With r²SCAN+rVV10, we obtain for the reaction N-H* + MoO2Cl2 → N-MoO2Cl* + HCl at a full inhibitor layer of acetic acid (bound by AcOH + NH2* → C2H3O2* + NH3; 4.3 per nm²) on amorphous Si3N4 with 4.3 NH2 and 4.3 NH per nm² (1.16 nm² cell) (remark: one patch of a glass that a learned potential made; the slab has a lower form) a Bader charge of the reacting N atom at the transition state of -1.94 e, a Bader charge of the reacting H atom at the transition state of 0.43 e, a Bader charge of the reacting Mo atom at the transition state of 2.50 e and a Bader charge of the reacting Cl atom at the transition state of -0.58 e.